Calculated properties

Q: What does GGA-PBEsol give for the (110) face of MgZrPdAg (#216) (18.6 Å thick)?
A: The surface energy is 1.40 J/m2.

Q: What does HSE give for the (110) face of TiNb (#139) (14.7 Å thick) (remark: doubtful: it includes the strain energy of another functional's geometry)?
A: The surface energy is 1.98 J/m2.

Task: estimate the r²SCAN result for the (001) face of Mn2Pt6Ni (#69) (5.8 Å thick) (remark: not the ground state).
Answer: surface energy 2.09 J/m2

Q: What does HSE give for the (110) face of Au4Ag (#12) (10.3 Å thick) (remark: doubtful: it includes the strain energy of another functional's geometry)?
A: The surface energy is 1.02 J/m2.

Q: What does DFT-LDA give for the (010) face of BeZnSe2 (#26) (19.8 Å thick) (remark: doubtful: it includes the strain energy of another functional's geometry)?
A: The surface energy is 0.54 J/m2.

Q: What does SCAN+rVV10 give for the (001) face of BaCuBSe3 (#12) (21.2 Å thick) (remark: doubtful: it includes the strain energy of another functional's geometry)?
A: The surface energy is 0.25 J/m2.

Task: estimate the PET-OMat-S (machine-learned potential) result for the (100) face of TaCo4Ga3 (#139) (4.1 Å thick).
Answer: surface energy 1.58 J/m2

Q: What does GGA-PBEsol give for the (001) face of NbMo2 (#139) (14.3 Å thick)?
A: The surface energy is 3.97 J/m2.

Q: What does PET-OMat-S (machine-learned potential) give for the (010) face of La6PtSe5 (#12) (6.4 Å thick)?
A: The surface energy is 0.74 J/m2.

Task: estimate the PET-MAD-S 1.6 (machine-learned potential) result for the (110) face of Zr3TaSi2 (#42) (9.0 Å thick).
Answer: surface energy 2.24 J/m2

Task: estimate the WC result for the (010) face of PtNiZn3 (#15) (13.6 Å thick) (remark: doubtful: it includes the strain energy of another functional's geometry).
Answer: surface energy 1.10 J/m2

Q: What does r2SCAN+D3(BJ)-ATM give for the (111) face of Pd6Zn2B (#225) (4.6 Å thick)?
A: The surface energy is 1.64 J/m2.

Task: estimate the SevenNet-l3i5 (machine-learned potential) result for the (110) surface of Pd5Au4Bi (P4/mmm) (9.5 Å film).
Answer: surface energy 0.68 J/m2

Q: What does MACE-MPA-0 (machine-learned potential) give for the (10-10) surface of Hf2TiAl3 (P63/mmc) (9.2 Å film)?
A: The surface energy is 1.61 J/m2.

Task: estimate the HSE result for the (100) face of LaRh4Ge2 (#136) (11.6 Å thick) (remark: doubtful: it includes the strain energy of another functional's geometry).
Answer: surface energy 1.78 J/m2

Task: estimate the HSE result for the (11-20) face of BaAuSn (#187) (7.3 Å thick) (remark: doubtful: it includes the strain energy of another functional's geometry).
Answer: surface energy 0.68 J/m2

Q: What does PET-OMat-S (machine-learned potential) give for the (111) face of VRu3 (#221) (13.0 Å thick)?
A: The surface energy is 2.10 J/m2.

Q: What does HSE give for the (101) face of scheelite-type LiBiF4 (14.3 Å thick)?
A: The surface energy is 0.46 J/m2.

Q: What does r²SCAN give for the (110) face of WCr3 (#225) (4.1 Å thick)?
A: The surface energy is 3.29 J/m2.

Task: estimate the PET-OMat-S (machine-learned potential) result for the (10-10) face of NiGaF6 (#148) (4.2 Å thick).
Answer: surface energy 0.34 J/m2

Task: estimate the PET-MAD-S 1.6 (machine-learned potential) result for the (100) surface of TiRh2Sn (I4/mmm) (4.1 Å film).
Answer: surface energy 1.79 J/m2

Q: What does MACE-MPA-0 (machine-learned potential) give for the (100) surface of NiAsO4 (I41md) (9.3 Å film)?
A: The surface energy is 0.60 J/m2.

Q: What does r²SCAN give for the (11-20) face of ScTlGeCl6 (#149) (13.4 Å thick)?
A: The surface energy is 0.14 J/m2.

Task: estimate the r²SCAN result for the (11-20) face of MgVN2 (#166) (7.2 Å thick).
Answer: surface energy 2.21 J/m2

Task: estimate the r²SCAN result for the (100) face of HfNbAg (#129) (8.5 Å thick).
Answer: surface energy 2.03 J/m2

Task: estimate the r²SCAN result for the (010) face of Lu2S2Te (#71) (5.2 Å thick).
Answer: surface energy 0.41 J/m2

Q: What does SG4 give for the (110) face of In2GeSTe2 (#107) (5.9 Å thick) (remark: doubtful: it includes the strain energy of another functional's geometry)?
A: The surface energy is 0.16 J/m2.

Q: What does r2SCAN+rVV10 give for the (0001) face of NiCu2Sn4 (#166) (8.8 Å thick)?
A: The surface energy is 0.98 J/m2.

Task: estimate the MACE-MPA-0 (machine-learned potential) result for the (100) face of Fe4ZnGa (#12) (3.5 Å thick).
Answer: surface energy 2.25 J/m2

Q: What does r2SCAN+SOC give for the (110) face of ZrTiMoPd (#216) (9.1 Å thick) (remark: doubtful: it includes the strain energy of another functional's geometry)?
A: The surface energy is 2.11 J/m2.

Q: What does BLYP give for the (100) face of LaRuNAs (#129) (8.1 Å thick) (remark: doubtful: it includes the strain energy of another functional's geometry)?
A: The surface energy is 0.92 J/m2.

Task: estimate the HSE result for the (11-20) surface of SrTa2O6 (P-31m) (10.6 Å film).
Answer: surface energy 0.91 J/m2